First-principles data

According to transition-state theory on rev-vdW-DF2//r2SCAN+rVV10, the reaction O-H* + CCTBA → O-Co2(CO)6(C6H10·H)* (CCTBA = dicobalt hexacarbonyl tert-butylacetylene) at a full inhibitor layer of (dimethylamino)trimethylsilane (bound by SiMe3(NMe2) + H* → SiC3H9* + C2H7N; 2.8 per nm²), less one molecule per cell, on a-SiO2 slab with 4.1 surface OH per nm² (1.45 nm² surface unit cell, gas-phase pressure of 10 Pa) (remark: not checked against measurements; no saddle was found; one patch of a glass that a learned potential made; the product can fall back, so it assumes a further step that takes 1 s; the products lie above the transition state; the slab has a lower form; with estimated vibrations) has a log₁₀ of the net reaction rate per surface site (s⁻¹) at 150 °C, side reactions ignored of -31.6, a log₁₀ of the net reaction rate per surface site (s⁻¹) at 250 °C, side reactions ignored of -28.7 and a log₁₀ of the net reaction rate per surface site (s⁻¹) at 350 °C, side reactions ignored of -26.7. According to transition-state theory on r2SCAN+rVV10, the reaction AlHMe2 → AlHMe* + Me* (AlHMe2 = hydridodimethylaluminium) at a full inhibitor layer of aniline (bound by aniline → C6H6N* + ½ H2; 5.4 per nm²) on bare copper(111) (1.48 nm² surface unit cell, gas-phase pressure of 10 Pa) (remark: not checked against measurements; an inhibitor lifts off the surface, over an unknown barrier; from a constrained structure, not a true saddle; includes a rearrangement of the surface; other bonds change too; the inhibitors move aside, over an unknown barrier; the product can fall back, so it assumes a further step that takes 1 s; the top may be a constrained point on the way into the layer; with estimated vibrations) has a log₁₀ of the net reaction rate per surface site (s⁻¹) at 150 °C, side reactions ignored of -4.5, a log₁₀ of the net reaction rate per surface site (s⁻¹) at 250 °C, side reactions ignored of -5.3 and a log₁₀ of the net reaction rate per surface site (s⁻¹) at 350 °C, side reactions ignored of -6.3. According to transition-state theory on rev-vdW-DF2//r2SCAN+rVV10, the reaction HfCl4 → HfCl3* + Cl* at a full inhibitor layer of octylphosphonic acid (bound by OctPO3H2 → PC8H18O3* + ½ H2; 5.4 per nm²) on bare W(110) (1.48 nm² cell, gas at 10 Pa) (remark: not checked against measurements; a higher saddle may lie on the way; from a constrained structure, not a true saddle; includes a rearrangement of the surface; other bonds change too; the inhibitors move aside, over an unknown barrier; with estimated vibrations) has a log₁₀ of the net reaction rate per surface site (s⁻¹) at 150 °C, side reactions ignored of -25.5, a log₁₀ of the net reaction rate per surface site (s⁻¹) at 250 °C, side reactions ignored of -20.9 and a log₁₀ of the net reaction rate per surface site (s⁻¹) at 350 °C, side reactions ignored of -17.7. According to transition-state theory on optB88-vdW//r2SCAN+rVV10, the reaction SiH3(NSi2H6) → SiH3* + NSi2H6* at a full inhibitor layer of butanethiol (bound by BuSH → C4H9S* + ½ H2; 5.6 per nm²) on clean TiN(100) surface (1.78 nm² surface unit cell, gas-phase pressure of 10 Pa) (remark: not checked against measurements; from a constrained structure, not a true saddle; the final products' energy is unknown; the inhibitors move aside, over an unknown barrier; the reference layer relaxed to a lower form; with estimated vibrations) has a log₁₀ of the net reaction rate per surface site (s⁻¹) at 150 °C, side reactions ignored of -58.8, a log₁₀ of the net reaction rate per surface site (s⁻¹) at 250 °C, side reactions ignored of -48.2 and a log₁₀ of the net reaction rate per surface site (s⁻¹) at 350 °C, side reactions ignored of -41.0. At the transition-state theory on rev-vdW-DF2//r2SCAN+rVV10 level, the reaction [C6H5FN]* + Ru(tmm)(CO)3 → [C6H5FN]Ru(tmm)(CO)2* + CO (Ru(tmm)(CO)3 = tricarbonyl(trimethylenemethane)ruthenium) at a full inhibitor layer of FC6H4NH2 (bound by FC6H4NH2 → C6H5NF* + ½ H2; 2.5 per nm²), less one molecule per cell, on bare Ru(0001) (1.57 nm² cell, gas at 10 Pa) (remark: not checked against measurements; from a constrained structure, not a true saddle; with estimated vibrations) shows a log₁₀ of the net reaction rate per surface site (s⁻¹) at 150 °C, side reactions ignored of -10.7, a log₁₀ of the net reaction rate per surface site (s⁻¹) at 250 °C, side reactions ignored of -8.9 and a log₁₀ of the net reaction rate per surface site (s⁻¹) at 350 °C, side reactions ignored of -7.7. According to transition-state theory on r2SCAN+rVV10, the reaction O-H* + Hf(OiPr)4 → O-Hf(OiPr)3* + iPrOH (Hf(OiPr)4 = tetraisopropoxohafnium) at a full inhibitor layer of (dimethylamino)trimethylsilane (bound by SiMe3(NMe2) + H* → SiC3H9* + C2H7N; 2.5 per nm²) on a-HfO2 slab with 6.7 surface OH per nm² (1.19 nm² surface unit cell, gas-phase pressure of 10 Pa) (remark: not checked against measurements; a surface atom is drawn up, over an unknown barrier; crowded by its periodic images; from a constrained structure, not a true saddle; one patch of a glass that a learned potential made; the top may be a constrained point on the way into the layer; with estimated vibrations) has a log₁₀ of the net reaction rate per surface site (s⁻¹) at 150 °C, side reactions ignored of -7.8, a log₁₀ of the net reaction rate per surface site (s⁻¹) at 250 °C, side reactions ignored of -7.1 and a log₁₀ of the net reaction rate per surface site (s⁻¹) at 350 °C, side reactions ignored of -6.7. According to transition-state theory on ωB97M-V//r2SCAN+rVV10, the reaction Ge-H* + Si2H6 → Ge-SiH3* + SiH4 on Ge(100)-(2×1), with one H on each dimer atom (1.28 nm² cell, gas at 10 Pa) (remark: r2SCAN+rVV10 missed its lab check on sticking probabilities; other bonds change too; with estimated vibrations) has a log₁₀ of the net reaction rate per surface site (s⁻¹) at 150 °C, side reactions ignored of -23.0, a log₁₀ of the net reaction rate per surface site (s⁻¹) at 250 °C, side reactions ignored of -18.2, a log₁₀ of the net reaction rate per surface site (s⁻¹) at 350 °C, side reactions ignored of -15.0 and a log₁₀ of the net reaction rate per surface site (s⁻¹) at 450 °C, side reactions ignored of -12.6. According to transition-state theory on r2SCAN+rVV10, the reaction Si-H* + Hf(NMe2)4 → Si-NMe2* + HfH(NMe2)3 (Hf(NMe2)4 = tetrakis(dimethylamido)hafnium) on Si0.5Ge0.5(100)-2×1 surface with one hydrogen atom bonded to each end of every dimer (1.22 nm² surface unit cell, gas-phase pressure of 10 Pa) (remark: this method missed its lab check on sticking probabilities; an approximate top, which may be no true saddle; one random arrangement of the alloy; with estimated vibrations) has a log₁₀ of the net reaction rate per surface site (s⁻¹) at 150 °C, side reactions ignored of -5.3, a log₁₀ of the net reaction rate per surface site (s⁻¹) at 250 °C, side reactions ignored of -5.0, a log₁₀ of the net reaction rate per surface site (s⁻¹) at 350 °C, side reactions ignored of -4.8 and a log₁₀ of the net reaction rate per surface site (s⁻¹) at 450 °C, side reactions ignored of -4.6. According to transition-state theory on HSE06-D3(BJ)//r2SCAN+rVV10, the reaction N-H* + Hf(NMe2)4 → N-Hf(NMe2)3* + HNMe2 (Hf(NMe2)4 = tetrakis(dimethylamido)hafnium) at a full inhibitor layer of 1,2-ethanedithiol (bound by ethanedithiol + NH2* → C2H5S2* + NH3; 3.4 per nm²), less one molecule per cell, on amorphous Si3N4 with 4.3 NH2 and 4.3 NH per nm² (1.16 nm² cell, gas at 10 Pa) (remark: not checked against measurements; its edge-sharing tetrahedra may be unusually reactive; one patch of a glass that a learned potential made; the reference layer relaxed to a lower form; the slab has a lower form; with estimated vibrations) has a log₁₀ of the net reaction rate per surface site (s⁻¹) at 150 °C, side reactions ignored of -20.0, a log₁₀ of the net reaction rate per surface site (s⁻¹) at 250 °C, side reactions ignored of -17.4 and a log₁₀ of the net reaction rate per surface site (s⁻¹) at 350 °C, side reactions ignored of -15.7. According to transition-state theory on optB88-vdW//r2SCAN+rVV10, the reaction Ru(EtCp)2 → C14H17Ru* + H* (by C-H scission, and then H2O leaves to the gas; Ru(EtCp)2 = bis(ethylcyclopentadienyl)ruthenium) at a full inhibitor layer of 3-hexyne (bound by hexyne + H* → C6H11*; 2.8 per nm²), less one molecule per cell, on wurtzite CoO(0001) with 5.7 bridging OH per nm² (a model of cobalt's native oxide) (1.40 nm² cell, gas at 10 Pa) (remark: not checked against measurements; this method nearly closes the oxide's gap; with estimated vibrations) has a log₁₀ of the net reaction rate per surface site (s⁻¹) at 150 °C, side reactions ignored of -7.1, a log₁₀ of the net reaction rate per surface site (s⁻¹) at 250 °C, side reactions ignored of -5.3 and a log₁₀ of the net reaction rate per surface site (s⁻¹) at 350 °C, side reactions ignored of -4.4. According to transition-state theory on optB88-vdW//r2SCAN+rVV10, the reaction O-H* + SiMe3(NMe2) → O-SiMe3* + HNMe2 (SiMe3(NMe2) = (dimethylamino)trimethylsilane) on a-Al2O3 slab with 7.2 surface OH per nm² (1.11 nm² surface unit cell, gas-phase pressure of 10 Pa) (remark: r2SCAN+rVV10 missed its lab check on sticking probabilities; one patch of a glass that a learned potential made; the saddle may be that of another motion; the slab has a lower form) has a log₁₀ of the net reaction rate per surface site (s⁻¹) at 150 °C, side reactions ignored of 1.5, a log₁₀ of the net reaction rate per surface site (s⁻¹) at 250 °C, side reactions ignored of 0.6 and a log₁₀ of the net reaction rate per surface site (s⁻¹) at 350 °C, side reactions ignored of 0.1.